La₃Rh₃Sn (space group Cmcm, #63) was studied in r²SCAN, where its mean imaginary dielectric constant ε₂ due to interband transitions at wavelengths of 800 to 2500 nm equals 32. CaLa₂Ir (space group R3m, #160) was studied in r²SCAN, where its formation enthalpy equals -0.49 eV atom⁻¹. Ca₂Ni₄GeSb₃ (space group P4̄m2, #115) was studied in r²SCAN, where its DOS(E_F) equals 0.52 per eV per atom. Mg₃Pd₁₂Te (space group P4/mmm, #123) was studied in r²SCAN, where its DOS(E_F) equals 0.91 per eV per atom.